{"formula": "the aqueous cleavage of the Sn-O bond of Sn(OH)3-OZn(OH)(H2O)2 (a cluster model of an oxide of In, Ga, Zn or Sn, such as IGZO or ITO) by acid hydrolysis with H3O⁺", "case": "3 further explicit waters, etchant at 1 mol/L, hydrolysis", "xc": "B3LYP-D4/C-PCM", "remark": "this method missed its lab check; the metal has fewer neighbors than in many solids, so may react far more easily than its film; the metal may hold too few waters; ωB97M-V's barriers on metals are below measured ones; forms with a further bridge, which can be much lower, were left out", "free energy difference at 25 °C between the two points that fix the ωB97M-V barrier (upper minus lower) [kJ/mol]": 48.6}
{"formula": "the aqueous cleavage of the Si-O bond of Si(OH)2-O in the ring Si(OH)2O(SiH2O)3 (a cluster model of SiO2) by H3PO4 with H3O⁺", "case": "3 further explicit waters, etchant at 1 mol/L, its parts already together, associative path", "xc": "B3LYP-D4/C-PCM", "remark": "this method missed its lab check", "free energy difference at 25 °C between the two points that fix the ωB97M-V barrier (upper minus lower) [kJ/mol]": 69.1}
{"formula": "Ge(OH)F2-OSiH3 + F⁻(aq) (Ge–O cleavage, SiGe oxide cluster model)", "case": "microsolvated by 3 extra waters, 1 mol/L etchant, associative route", "xc": "B3LYP-D4/C-PCM", "remark": "this method missed its lab check", "free energy difference at 25 °C between the two points that fix the ωB97M-V barrier (upper minus lower) [kJ/mol]": 42.6}
{"formula": "low-k OSG Si-C scission by OH⁻(aq) with N(CH3)4⁺(aq) (cluster model Si(OH)F2-CH3)", "case": "extra explicit H2O: 3, etchant: 1 mol/L, preassociated, mechanism: associative", "xc": "B3LYP-D4/C-PCM", "remark": "this method missed its lab check", "free energy difference at 25 °C between the two points that fix the ωB97M-V barrier (upper minus lower) [kJ/mol]": 154.0}
{"formula": "aqueous oxidation of the Si-Si bond of SiH(OH)-SiH2 in the ring SiH(OH)(SiH2)5 (a cluster model of amorphous silicon) by peracetic acid", "case": "1 M etchant, +3 explicit H2O, multi-step oxidation", "xc": "B3LYP-D4/C-PCM", "remark": "this method missed its lab check", "free energy difference at 25 °C between the two points that fix the ωB97M-V barrier (upper minus lower) [kJ/mol]": 76.3}
{"formula": "aqueous cleavage of the Si-H bond of Si(OH)-H on an edge of a ten-atom cage cut from silicon and capped with H, as on a (100) face (a cluster model of silicon) by acid hydrolysis with H3O⁺", "case": "adduct-free direct pathway, 1 M etchant, 3 added explicit waters", "xc": "B3LYP-D4/C-PCM", "remark": "this method missed its lab check; probably too high, as the hydronium must stay beside the bond", "free energy difference at 25 °C between the two points that fix the ωB97M-V barrier (upper minus lower) [kJ/mol]": 135.2}
{"formula": "aqueous oxidation of the Ge-Si bond of Ge(OH)2-Si on an edge of a ten-atom cage cut from silicon and capped with H, as on a (100) face, with Si elsewhere (a cluster model of SiGe) by HO2⁻", "case": "1 M etchant, +3 explicit H2O, multi-step oxidation", "xc": "B3LYP-D4/C-PCM", "remark": "this method missed its lab check; ωB97M-V's barriers for Ge and SiGe are far above those from measured etch rates", "free energy difference at 25 °C between the two points that fix the ωB97M-V barrier (upper minus lower) [kJ/mol]": 14.5}
{"formula": "aqueous cleavage of the Ge-O bond of Ge(GeH3)2(OH)-OGeH3 (a cluster model of germanium's native oxide) by H2O2 (keeping its O-O bond)", "case": "microsolvated by 3 extra waters, 1 mol/L etchant, associative route", "xc": "B3LYP-D4/C-PCM", "remark": "this method missed its lab check", "free energy difference at 25 °C between the two points that fix the ωB97M-V barrier (upper minus lower) [kJ/mol]": 79.5}
{"formula": "the aqueous oxidation of the Si-Ge bond of Si(GeH3)3-GeH3 (a cluster model of SiGe) by H2O2 with NH3", "case": "3 further explicit waters, etchant at 1 mol/L, its parts already together, multistep oxidation", "xc": "B3LYP-D4/C-PCM", "remark": "this method missed its lab check; ωB97M-V's barriers for Ge and SiGe are far above those from measured etch rates", "free energy difference at 25 °C between the two points that fix the ωB97M-V barrier (upper minus lower) [kJ/mol]": 94.1}
{"formula": "oxidation of the Si–Ge bond in SiGe (modeled by the cluster Si(GeH3)3-GeH3) by H2O2 combined with HF in aqueous solution", "case": "one-step oxidation by 1 molar preassociated etchant with 3 added explicit waters", "xc": "B3LYP-D4/C-PCM", "remark": "this method missed its lab check; ωB97M-V's barriers for Ge and SiGe are far above those from measured etch rates", "free energy difference at 25 °C between the two points that fix the ωB97M-V barrier (upper minus lower) [kJ/mol]": 132.6}
{"formula": "water attack on cluster-modeled Ta2O5 (TaO(OH)2-OTaO(OH)2) with Ta-O bond rupture in aqueous solution", "case": "1 M etchant, no further explicit water, hydrolysis", "xc": "B3LYP-D4/C-PCM", "remark": "this method missed its lab check; the metal has fewer neighbors than in many solids, so may react far more easily than its film; the metal may hold too few waters; ωB97M-V's barriers on metals are below measured ones; forms with a further bridge, which can be much lower, were left out", "free energy difference at 25 °C between the two points that fix the ωB97M-V barrier (upper minus lower) [kJ/mol]": 38.0}
{"formula": "HF2⁻-induced splitting of the Si–N bond of the water-solvated silicon nitride cluster Si(OH)3-NH2", "case": "microsolvated by 2 extra waters, 1 mol/L etchant, associative route", "xc": "B3LYP-D4/C-PCM", "remark": "this method missed its lab check; ωB97M-V's Si-N barriers are far below those from measured etch rates", "free energy difference at 25 °C between the two points that fix the ωB97M-V barrier (upper minus lower) [kJ/mol]": 33.9}
{"formula": "attack of two HF on the Si–N bond of Si(OSiH3)2(NH2)–NHSiH3 (SiON cluster model) in water", "case": "extra explicit H2O: 3, etchant: 1 mol/L, preassociated, mechanism: associative", "xc": "B3LYP-D4/C-PCM", "remark": "this method missed its lab check; probably overstates the barrier, as another protonated group would leave first; rough, as its top isn't a saddle; ωB97M-V's Si-N barriers are far below those from measured etch rates", "free energy difference at 25 °C between the two points that fix the ωB97M-V barrier (upper minus lower) [kJ/mol]": 3.1}
{"formula": "aqueous-phase H2SO5 oxidation of the Si-Si bond in SiH(OH)-Si on a silicon (100) surface modeled by an edge of a ten-atom silicon cage with H termination", "case": "3 more explicit waters, c(etchant) = 1 mol/L, etchant preassembled, oxidation in multiple steps", "xc": "B3LYP-D4/C-PCM", "remark": "this method missed its lab check", "free energy difference at 25 °C between the two points that fix the ωB97M-V barrier (upper minus lower) [kJ/mol]": 103.4}
{"formula": "water-induced Hf–N bond breaking at an oxidized hafnium nitride surface under aqueous conditions (cluster model: Hf(OH)3-NHHf(OH)3)", "case": "hydrolytic cleavage in neat water with 3 additional explicit waters", "xc": "B3LYP-D4/C-PCM", "remark": "this method missed its lab check; the metal has fewer neighbors than in many solids, so may react far more easily than its film; the metal may hold too few waters; ωB97M-V's barriers on metals are below measured ones; forms with a further bridge, which can be much lower, were left out", "free energy difference at 25 °C between the two points that fix the ωB97M-V barrier (upper minus lower) [kJ/mol]": 57.3}
{"formula": "aqueous cleavage of the Si-Si bond of Si(OH)-Si at a corner of a ten-atom cage cut from silicon and capped with H, as on a (111) face (a cluster model of silicon) by acid hydrolysis with H3O⁺", "case": "adduct-free direct pathway, 1 M etchant, 3 added explicit waters", "xc": "B3LYP-D4/C-PCM", "remark": "this method missed its lab check; probably too high, as the hydronium must stay beside the bond", "free energy difference at 25 °C between the two points that fix the ωB97M-V barrier (upper minus lower) [kJ/mol]": 166.2}
{"formula": "aqueous-phase scission of the tantalum–oxygen bond in TaO(OH)2-OTaO(OH)2 (a molecular model for Ta2O5) by the HF2⁻ ion", "case": "with 4 extra explicit water molecules and 1 M etchant, route where the new group first attaches to the metal", "xc": "B3LYP-D4/C-PCM", "remark": "this method missed its lab check; the metal has fewer neighbors than in many solids, so may react far more easily than its film; the metal may hold too few waters; ωB97M-V's barriers on metals are below measured ones; forms with a further bridge, which can be much lower, were left out", "free energy difference at 25 °C between the two points that fix the ωB97M-V barrier (upper minus lower) [kJ/mol]": 52.5}
{"formula": "aqueous cleavage of the B-O bond of [BF3-OSiH3]⁻ (a cluster model of borosilicate glass) by water (helped by H3PO4)", "case": "adduct-free direct pathway, 1 M etchant, 3 added explicit waters", "xc": "B3LYP-D4/C-PCM", "remark": "this method missed its lab check", "free energy difference at 25 °C between the two points that fix the ωB97M-V barrier (upper minus lower) [kJ/mol]": 125.7}
{"formula": "oxidative attack of H2SO5 on the Si–Ge bond of the SiH(GeH3)2–GeH3 cluster model of SiGe in water", "case": "one-step oxidation by 1 molar preassociated etchant with 3 added explicit waters", "xc": "B3LYP-D4/C-PCM", "remark": "this method missed its lab check; ωB97M-V's barriers for Ge and SiGe are far above those from measured etch rates", "free energy difference at 25 °C between the two points that fix the ωB97M-V barrier (upper minus lower) [kJ/mol]": 126.9}
{"formula": "Si–Si cleavage step in silicon wet etching by aqueous OH⁻ with N(CH3)4⁺ (cluster model Si(SiH3)3-SiH3)", "case": "extra explicit H2O: 3, etchant: 1 mol/L, preassociated, mechanism: associative", "xc": "B3LYP-D4/C-PCM", "remark": "this method missed its lab check", "free energy difference at 25 °C between the two points that fix the ωB97M-V barrier (upper minus lower) [kJ/mol]": 86.3}
{"formula": "oxidation of the Si-Si linkage in Si(SiH3)(OH)2-SiH3 (a molecular model of silicon) in aqueous media with HOCl as the oxidant", "case": "extra explicit H2O: 3, etchant: 1 mol/L, mechanism: one-step oxidation", "xc": "B3LYP-D4/C-PCM", "remark": "this method missed its lab check; only the oxidant's O transfer was searched, and its Cl transfer may be much faster", "free energy difference at 25 °C between the two points that fix the ωB97M-V barrier (upper minus lower) [kJ/mol]": 72.7}
{"formula": "the aqueous cleavage of the Si-Ge bond of SiH2(GeH3)-GeH3 (a cluster model of SiGe) by HF", "case": "4 further explicit waters, etchant at 1 mol/L, associative path", "xc": "B3LYP-D4/C-PCM", "remark": "this method missed its lab check; a structure keeps a stray imaginary mode; ωB97M-V's barriers for Ge and SiGe are far above those from measured etch rates", "free energy difference at 25 °C between the two points that fix the ωB97M-V barrier (upper minus lower) [kJ/mol]": 110.7}
{"formula": "the aqueous cleavage of the Mo-O bond of MoO2(OH)-OMoO2OH (a cluster model of MoO3) by F⁻", "case": "no further explicit waters, etchant at 1 mol/L, a path on which the metal first binds the new group", "xc": "B3LYP-D4/C-PCM", "remark": "this method missed its lab check; the vibrations don't confirm a saddle; the metal has fewer neighbors than in many solids, so may react far more easily than its film; the metal may hold too few waters; with so few waters the barrier may be far off; ωB97M-V's barriers on metals are below measured ones; forms with a further bridge, which can be much lower, were left out", "free energy difference at 25 °C between the two points that fix the ωB97M-V barrier (upper minus lower) [kJ/mol]": 24.8}
{"formula": "breaking of the Si-Ge bond in a cluster model of SiGe, Si(OH)3-Ge(GeH3)3, on reaction with HF in the aqueous phase", "case": "microsolvated by 3 extra waters, 1 mol/L etchant, associative route", "xc": "B3LYP-D4/C-PCM", "remark": "this method missed its lab check; ωB97M-V's barriers for Ge and SiGe are far above those from measured etch rates", "free energy difference at 25 °C between the two points that fix the ωB97M-V barrier (upper minus lower) [kJ/mol]": 60.3}
{"formula": "aqueous-phase hydrolysis of the Zr-O linkage by H3O⁺ in the Zr(OH)3-OZr(OH)3 cluster representing ZrO2", "case": "with 6 extra water molecules treated explicitly, 1 mol L⁻¹ etchant, via hydrolysis", "xc": "B3LYP-D4/C-PCM", "remark": "this method missed its lab check; the metal has fewer neighbors than in many solids, so may react far more easily than its film; the metal may hold too few waters; ωB97M-V's barriers on metals are below measured ones; forms with a further bridge, which can be much lower, were left out", "free energy difference at 25 °C between the two points that fix the ωB97M-V barrier (upper minus lower) [kJ/mol]": 72.0}
{"formula": "aqueous-phase scission of the silicon–germanium bond in Si(GeH3)(OH)2-GeH3 (a molecular model for SiGe) by the HF2⁻ ion", "case": "microsolvated by 4 extra waters, 1 mol/L etchant, associative route", "xc": "B3LYP-D4/C-PCM", "remark": "this method missed its lab check; ωB97M-V's barriers for Ge and SiGe are far above those from measured etch rates", "free energy difference at 25 °C between the two points that fix the ωB97M-V barrier (upper minus lower) [kJ/mol]": 51.8}
{"formula": "aqueous cleavage of the Si-Si bond of Si(OH)-Si at a corner of a ten-atom cage cut from silicon and capped with H, as on a (111) face (a cluster model of silicon) by HF with H3O⁺", "case": "extra explicit H2O: 3, etchant: 1 mol/L, preassociated, mechanism: associative", "xc": "B3LYP-D4/C-PCM", "remark": "this method missed its lab check; a lower path may exist", "free energy difference at 25 °C between the two points that fix the ωB97M-V barrier (upper minus lower) [kJ/mol]": 126.9}
{"formula": "the aqueous cleavage of the Si-N bond of Si(OSiH3)(NH2)2-NHSiH3 (a cluster model of silicon oxynitride) by HF2⁻ with NH4⁺", "case": "3 further explicit waters, etchant at 1 mol/L, its parts already together, associative path", "xc": "B3LYP-D4/C-PCM", "remark": "this method missed its lab check; probably overstates the barrier, as another protonated group would leave first; another path, with a much lower barrier, may be taken instead; ωB97M-V's Si-N barriers are far below those from measured etch rates", "free energy difference at 25 °C between the two points that fix the ωB97M-V barrier (upper minus lower) [kJ/mol]": 55.2}
{"formula": "HF-mediated Si–N bond cleavage in the Si(OH)3-NH2 cluster model of SiN_x in water", "case": "no additional explicit H2O molecules, 1 mol/L etchant, associative route", "xc": "B3LYP-D4/C-PCM", "remark": "this method missed its lab check; ωB97M-V's Si-N barriers are far below those from measured etch rates", "free energy difference at 25 °C between the two points that fix the ωB97M-V barrier (upper minus lower) [kJ/mol]": 17.3}
{"formula": "H3PO4-promoted Si–N hydrolysis of the silicon nitride model cluster Si(NH2)3-NH2 in water", "case": "microsolvated by 3 extra waters, 1 mol/L etchant, associative route", "xc": "B3LYP-D4/C-PCM", "remark": "this method missed its lab check; ωB97M-V's Si-N barriers are far below those from measured etch rates", "free energy difference at 25 °C between the two points that fix the ωB97M-V barrier (upper minus lower) [kJ/mol]": 13.8}
{"formula": "breaking of the Y-O bond in a cluster model of Y2O3, YCl2(H2O)-OY(OH)2(H2O), on reaction with H3PO4 in the aqueous phase", "case": "with 3 extra explicit water molecules and 1 M etchant, route where the new group first attaches to the metal", "xc": "B3LYP-D4/C-PCM", "remark": "this method missed its lab check; the metal has fewer neighbors than in many solids, so may react far more easily than its film; the metal may hold too few waters; ωB97M-V's barriers on metals are below measured ones; forms with a further bridge, which can be much lower, were left out", "free energy difference at 25 °C between the two points that fix the ωB97M-V barrier (upper minus lower) [kJ/mol]": 37.8}
{"formula": "OH⁻ attack in aqueous solution that breaks the Si–Si bond of Si(OH)-Si at a (111)-type corner of a ten-atom silicon cage passivated with hydrogen", "case": "microsolvated by 3 extra waters, 1 mol/L etchant, associative route", "xc": "B3LYP-D4/C-PCM", "remark": "this method missed its lab check", "free energy difference at 25 °C between the two points that fix the ωB97M-V barrier (upper minus lower) [kJ/mol]": 74.2}